Crystal	Symmetry	Functional	Result
La8Au2Zn	C2/m	r2SCAN	intraband plasma frequency 2.51 eV; √⟨v_F²⟩ 2.70 ×10⁵ m/s; ρ·λ 22.8 ×10⁻¹⁶ Ω m²; min. plasma freq. 2.21 eV; maximum Drude plasma frequency 2.71 eV; figure of merit ρλ along the optimal transport axis 20.1 ×10⁻¹⁶ Ω m²
rhombohedral Co3Se8	R-3	r2SCAN	intraband plasma frequency 1.48 eV; √⟨v_F²⟩ 3.30 ×10⁵ m/s; ρ·λ 78.6 ×10⁻¹⁶ Ω m²; min. plasma freq. 1.14 eV; maximum Drude plasma frequency 1.63 eV; figure of merit ρλ along the optimal transport axis 65.6 ×10⁻¹⁶ Ω m²
hexagonal LaAu2Bi	P63/mmc	r²SCAN+rVV10	intraband plasma frequency 3.39 eV; √⟨v_F²⟩ 6.73 ×10⁵ m/s; ρ·λ 30.8 ×10⁻¹⁶ Ω m²; min. plasma freq. 3.12 eV; maximum Drude plasma frequency 3.88 eV; figure of merit ρλ along the optimal transport axis 23.2 ×10⁻¹⁶ Ω m²
tetragonal BaCoRuGe2	I-4m2	r2SCAN	intraband plasma frequency 2.79 eV; √⟨v_F²⟩ 3.64 ×10⁵ m/s; ρ·λ 24.1 ×10⁻¹⁶ Ω m²; min. plasma freq. 2.33 eV; maximum Drude plasma frequency 3.54 eV; figure of merit ρλ along the optimal transport axis 15.4 ×10⁻¹⁶ Ω m²
orthorhombic BaZn5Ga7	Imm2	r2SCAN	intraband plasma frequency 6.12 eV; √⟨v_F²⟩ 9.16 ×10⁵ m/s; ρ·λ 12.8 ×10⁻¹⁶ Ω m²; min. plasma freq. 5.76 eV; maximum Drude plasma frequency 6.35 eV; figure of merit ρλ along the optimal transport axis 11.9 ×10⁻¹⁶ Ω m²
WFe2 Laves phase	-	r2SCAN	intraband plasma frequency 2.88 eV; √⟨v_F²⟩ 2.49 ×10⁵ m/s; ρ·λ 15.6 ×10⁻¹⁶ Ω m²; min. plasma freq. 2.86 eV; maximum Drude plasma frequency 2.94 eV; figure of merit ρλ along the optimal transport axis 14.1 ×10⁻¹⁶ Ω m²
trigonal BaGa2H2	P-3m1	r2SCAN	intraband plasma frequency 1.24 eV; √⟨v_F²⟩ 5.11 ×10⁵ m/s; ρ·λ 176 ×10⁻¹⁶ Ω m²; min. plasma freq. 1.01 eV; maximum Drude plasma frequency 1.34 eV; figure of merit ρλ along the optimal transport axis 161 ×10⁻¹⁶ Ω m²
tetragonal CaCu2AlS4	I-42m	r2SCAN	intraband plasma frequency 1.62 eV; √⟨v_F²⟩ 2.38 ×10⁵ m/s; ρ·λ 46.9 ×10⁻¹⁶ Ω m²; min. plasma freq. 0.65 eV; maximum Drude plasma frequency 1.93 eV; figure of merit ρλ along the optimal transport axis 33.1 ×10⁻¹⁶ Ω m²
orthorhombic Fe3Rh3Pt2	Pmmm	r2SCAN	intraband plasma frequency 4.10 eV; √⟨v_F²⟩ 3.75 ×10⁵ m/s; ρ·λ 12.2 ×10⁻¹⁶ Ω m²; min. plasma freq. 3.86 eV; maximum Drude plasma frequency 4.26 eV; figure of merit ρλ along the optimal transport axis 11.9 ×10⁻¹⁶ Ω m²
orthorhombic Ni5Sb	Cmme	r2SCAN	intraband plasma frequency 2.48 eV; √⟨v_F²⟩ 1.54 ×10⁵ m/s; ρ·λ 14.3 ×10⁻¹⁶ Ω m²; min. plasma freq. 1.74 eV; maximum Drude plasma frequency 2.93 eV; figure of merit ρλ along the optimal transport axis 10.8 ×10⁻¹⁶ Ω m²
hexagonal Hf2RhAl3	P63/mmc	r2SCAN	intraband plasma frequency 3.24 eV; √⟨v_F²⟩ 3.28 ×10⁵ m/s; ρ·λ 17.7 ×10⁻¹⁶ Ω m²; min. plasma freq. 2.40 eV; maximum Drude plasma frequency 4.46 eV; figure of merit ρλ along the optimal transport axis 10.4 ×10⁻¹⁶ Ω m²
monoclinic SrAu9Al3	C2/m	r2SCAN	intraband plasma frequency 4.87 eV; √⟨v_F²⟩ 7.52 ×10⁵ m/s; ρ·λ 16.7 ×10⁻¹⁶ Ω m²; min. plasma freq. 4.53 eV; maximum Drude plasma frequency 5.05 eV; figure of merit ρλ along the optimal transport axis 15.6 ×10⁻¹⁶ Ω m²
orthorhombic CuNi3O6	Cmmm	r²SCAN+U	intraband plasma frequency 1.61 eV; √⟨v_F²⟩ 2.82 ×10⁵ m/s; ρ·λ 58.5 ×10⁻¹⁶ Ω m²; min. plasma freq. 0.55 eV; maximum Drude plasma frequency 2.02 eV; figure of merit ρλ along the optimal transport axis 36.8 ×10⁻¹⁶ Ω m²
tetragonal Sc2SnO2	I4/mmm	r2SCAN	intraband plasma frequency 5.42 eV; √⟨v_F²⟩ 10.6 ×10⁵ m/s; ρ·λ 19.7 ×10⁻¹⁶ Ω m²; min. plasma freq. 0.57 eV; maximum Drude plasma frequency 6.62 eV; figure of merit ρλ along the optimal transport axis 13.2 ×10⁻¹⁶ Ω m²
Cr2(PO4)3	R-3	r²SCAN+U	intraband plasma frequency 0.70 eV; √⟨v_F²⟩ 0.94 ×10⁵ m/s; ρ·λ 103 ×10⁻¹⁶ Ω m²; min. plasma freq. 0.59 eV; maximum Drude plasma frequency 0.75 eV; figure of merit ρλ along the optimal transport axis 91.8 ×10⁻¹⁶ Ω m²
cubic ZnIn	Pm-3m	r2SCAN	intraband plasma frequency 12.05 eV; √⟨v_F²⟩ 17.4 ×10⁵ m/s; ρ·λ 6.02 ×10⁻¹⁶ Ω m²
C15 TiCo2	-	r2SCAN	intraband plasma frequency 3.20 eV; √⟨v_F²⟩ 2.66 ×10⁵ m/s; ρ·λ 14.4 ×10⁻¹⁶ Ω m²; current spin polarisation P 50 %
tetragonal Ba2Pt4Ge3Sb	P-4m2	r2SCAN	intraband plasma frequency 4.08 eV; √⟨v_F²⟩ 5.28 ×10⁵ m/s; ρ·λ 17.0 ×10⁻¹⁶ Ω m²; min. plasma freq. 2.26 eV; maximum Drude plasma frequency 4.73 eV; figure of merit ρλ along the optimal transport axis 12.4 ×10⁻¹⁶ Ω m²
tetragonal SrCa4Sn15	P4/mmm	r2SCAN	intraband plasma frequency 4.58 eV; √⟨v_F²⟩ 9.04 ×10⁵ m/s; ρ·λ 22.9 ×10⁻¹⁶ Ω m²; min. plasma freq. 4.52 eV; maximum Drude plasma frequency 4.62 eV; figure of merit ρλ along the optimal transport axis 22.5 ×10⁻¹⁶ Ω m²
orthorhombic PdZr6N4	Cmcm	r2SCAN	intraband plasma frequency 3.03 eV; √⟨v_F²⟩ 3.62 ×10⁵ m/s; ρ·λ 21.5 ×10⁻¹⁶ Ω m²; min. plasma freq. 2.41 eV; maximum Drude plasma frequency 3.49 eV; figure of merit ρλ along the optimal transport axis 16.5 ×10⁻¹⁶ Ω m²
orthorhombic CaNi2Al10	Cmcm	r2SCAN	intraband plasma frequency 3.78 eV; √⟨v_F²⟩ 4.81 ×10⁵ m/s; ρ·λ 18.0 ×10⁻¹⁶ Ω m²; min. plasma freq. 2.83 eV; maximum Drude plasma frequency 4.31 eV; figure of merit ρλ along the optimal transport axis 14.1 ×10⁻¹⁶ Ω m²
orthorhombic Am2MoN4	Fddd	r2SCAN	intraband plasma frequency 1.02 eV; √⟨v_F²⟩ 1.08 ×10⁵ m/s; ρ·λ 57.5 ×10⁻¹⁶ Ω m²; min. plasma freq. 0.74 eV; maximum Drude plasma frequency 1.22 eV; figure of merit ρλ along the optimal transport axis 43.0 ×10⁻¹⁶ Ω m²
Sc4Ir3Zn	I4/mmm	r2SCAN	intraband plasma frequency 3.68 eV; √⟨v_F²⟩ 4.62 ×10⁵ m/s; ρ·λ 18.1 ×10⁻¹⁶ Ω m²; min. plasma freq. 3.54 eV; maximum Drude plasma frequency 3.94 eV; figure of merit ρλ along the optimal transport axis 15.7 ×10⁻¹⁶ Ω m²
monoclinic Y4Te2SeS	P2/m	r²SCAN+rVV10	intraband plasma frequency 2.51 eV; √⟨v_F²⟩ 4.49 ×10⁵ m/s; ρ·λ 38.1 ×10⁻¹⁶ Ω m²; min. plasma freq. 1.49 eV; maximum Drude plasma frequency 2.92 eV; figure of merit ρλ along the optimal transport axis 29.3 ×10⁻¹⁶ Ω m²